First-principles data

| Formula | Space group | Case | Functional | Remark | Result |
|---|---|---|---|---|---|
| Ti<sub>2</sub>FeAl<sub>3</sub> | P6<sub>3</sub>/mmc | - | PBEsol+SOC | - | calculated electronic band gap 0.0 eV |
| MnV<sub>2</sub>B<sub>4</sub> | Imm2 | - | r²SCAN | - | V/N 8 Å³ per atom |
| IrNi<sub>3</sub> | P4/mmm | (110) slab, t<sub>film</sub> = 9.2 Å | HSE06 | doubtful: it includes the strain energy of another functional's geometry | surface energy γ 1.7 J/m2 |
| Ba<sub>4</sub>Ga<sub>2</sub>O | P2<sub>1</sub>/m | - | r²SCAN | - | average DOS within approximately ±0.4 eV of the Fermi level 0.710 states/eV per atom |
| Cr<sub>3</sub>CAs | Cmcm | (110) slab, t<sub>film</sub> = 8.4 Å | GGA-PBEsol | not the ground state; doubtful | calculated electronic band gap 0.0 eV |
| Sc4AsSe4 | I4/m | (110) surface, 18.0 Å film | PET-OMat-S (machine-learned potential) | - | surface energy γ 0.8 J/m2 |
| ordered Ta<sub>0.75</sub>Nb<sub>0.25</sub>C | Fmm2 | - | r2SCAN+SOC | - | calculated electronic band gap 0.0 eV |
| ordered YTe<sub>0.5</sub>S<sub>0.5</sub> | P6<sub>3</sub>/mmc | (11-20) slab, t<sub>film</sub> = 6.0 Å | r²SCAN | - | WF 2.8 eV |
| Zr<sub>2</sub>InN | R-3m | (11-20) slab, t<sub>film</sub> = 8.1 Å | r2SCAN+SOC | doubtful: it includes the strain energy of another functional's geometry | surface energy γ 1.7 J/m2 |
| SnGe<sub>13</sub> | P1 | Ga atom occupying a Ge lattice site (Ga<sub>Ge</sub>) (site 12 of 13), 1/26 substitution | GGA-PBEsol | - | ΔE<sub>sub</sub> 0.1 eV |
| ordered MnGaAl<sub>0.75</sub>In<sub>0.25</sub> | Imm2 | - | MACE-MPA-0 (machine-learned potential) | - | ΔE<sub>f</sub> -0.2 eV per atom |
| TaCo<sub>2</sub>Al<sub>5</sub> | I4/mmm | (100) slab, t<sub>film</sub> = 5.8 Å | PBEsol+DMFT | - | highest long-lived on-site d-electron moment in the paramagnetic (PM) phase 0.556 Bohr magnetons; maximum instantaneous local moment of a d shell 1.427 Bohr magnetons; quasiparticle mass enhancement 1.647 |